First-principles data

## ZnAlPS (R3m), (11-20) surface
r²SCAN results
surface energy σ: 0.79 J m-2

## hexagonal N2OTiZn2 (No. 186)
r²SCAN results
ρ: 5.18 g/cc
decomposition energy (negative if stable): -2 meV per atom
E_coh per atom: 4.60 eV/atom

## orthorhombic InS (No. 58)
r²SCAN results
κL along a at 300 K (BTE, r2SCAN): 3.08 W/m·K
b-axis lattice thermal conductivity at 300 K from the Boltzmann transport equation with r2SCAN: 6.49 W/m·K
c-axis lattice thermal conductivity at 300 K from the Boltzmann transport equation with r2SCAN: 8.80 W/m·K
mean free path above which phonons carry half of the heat at 300 K (Boltzmann transport, r²SCAN): 91.8 nm
isotope-pure κph at T = 300 K, averaged over directions (BTE, r2SCAN): 6.14 W/m·K
τ_4ph⁻¹/τ_tot⁻¹ for heat-carrying modes (r2SCAN-BTE, T = 300 K): 6.3 %

## orthorhombic InNaO4Sn (No. 26)
HSE06 results
calculated min. direct gap: 3.43 eV
calculated Eg (with SOC): 3.41 eV